Computed values

Y4SiAs2Se [I-4m2, No. 119] by DFT-r2SCAN → product of resistivity and electron mean free path along the least favourable axis 84.1 ×10⁻¹⁶ Ω m²
HfNi2Si3 [I4/mmm] by DFT-r2SCAN → product of resistivity and electron mean free path along the least favourable axis 48.3 ×10⁻¹⁶ Ω m²
NiIn3Sn [C2/m, No. 12] by DFT-r2SCAN → product of resistivity and electron mean free path along the least favourable axis 13.6 ×10⁻¹⁶ Ω m²
HfZrMoPd [P4mm] by DFT-r2SCAN → product of resistivity and electron mean free path along the least favourable axis 17.3 ×10⁻¹⁶ Ω m²
CeRuSn [C2/m, No. 12] by DFT-r2SCAN → product of resistivity and electron mean free path along the least favourable axis 65.6 ×10⁻¹⁶ Ω m²
CaNbO3 [Pnma] by DFT-r2SCAN → product of resistivity and electron mean free path along the least favourable axis 15.8 ×10⁻¹⁶ Ω m²
YMg11Al [C2/m] by DFT-r2SCAN → product of resistivity and electron mean free path along the least favourable axis 23.8 ×10⁻¹⁶ Ω m²
Zr2Ni4InAl [P-3m1, No. 164] by DFT-r2SCAN → product of resistivity and electron mean free path along the least favourable axis 13.8 ×10⁻¹⁶ Ω m²
Sr2Pd4AuGa3 [P-4m2, No. 115] by DFT-r2SCAN → product of resistivity and electron mean free path along the least favourable axis 26.8 ×10⁻¹⁶ Ω m²
Zr5Ge3Si [P63/mcm, No. 193] by DFT-r2SCAN → product of resistivity and electron mean free path along the least favourable axis 32.9 ×10⁻¹⁶ Ω m²
Ca2Pt3CuGe4 [P-4m2] by DFT-r2SCAN → product of resistivity and electron mean free path along the least favourable axis 44.7 ×10⁻¹⁶ Ω m²
Sr2PtAu3Sn4 [P-4m2, No. 115] by DFT-r2SCAN → product of resistivity and electron mean free path along the least favourable axis 29.6 ×10⁻¹⁶ Ω m²
BaCaPt2 [P-6m2, No. 187] by DFT-r2SCAN → product of resistivity and electron mean free path along the least favourable axis 56.6 ×10⁻¹⁶ Ω m²
Ti5S8 [C2/m, No. 12] by DFT-r2SCAN → product of resistivity and electron mean free path along the least favourable axis 97.0 ×10⁻¹⁶ Ω m²
Ba3Pt3Zn8 [Immm, No. 71] by DFT-r2SCAN → product of resistivity and electron mean free path along the least favourable axis 30.2 ×10⁻¹⁶ Ω m²
V2CrNi9 [P4/mmm, No. 123] by DFT-r2SCAN → product of resistivity and electron mean free path along the least favourable axis 37.7 ×10⁻¹⁶ Ω m², transport spin polarisation 29 %
MgRh2Zn6 [C2/m, No. 12] by DFT-r2SCAN → product of resistivity and electron mean free path along the least favourable axis 16.5 ×10⁻¹⁶ Ω m²
cerium [Cmcm, No. 63] by DFT-r2SCAN → product of resistivity and electron mean free path along the least favourable axis 11.1 ×10⁻¹⁶ Ω m², transport spin polarisation 2 %
Sr2Ag3Al4Si [P-4m2, No. 115] by DFT-r2SCAN → product of resistivity and electron mean free path along the least favourable axis 29.0 ×10⁻¹⁶ Ω m²
Y3Ni7Ge4 [C2/m, No. 12] by DFT-r2SCAN → product of resistivity and electron mean free path along the least favourable axis 28.6 ×10⁻¹⁶ Ω m²
HfPd8In2 [C2/m, No. 12] by DFT-r2SCAN → product of resistivity and electron mean free path along the least favourable axis 18.7 ×10⁻¹⁶ Ω m²
PaPtBe [P63/mmc] by DFT-r2SCAN → product of resistivity and electron mean free path along the least favourable axis 29.4 ×10⁻¹⁶ Ω m², transport spin polarisation 1 %
VWRu [P4/nmm] by DFT-r2SCAN → product of resistivity and electron mean free path along the least favourable axis 15.1 ×10⁻¹⁶ Ω m²
LaMgMnSi2 [I-4m2, No. 119] by DFT-r2SCAN → product of resistivity and electron mean free path along the least favourable axis 34.1 ×10⁻¹⁶ Ω m², transport spin polarisation 5 %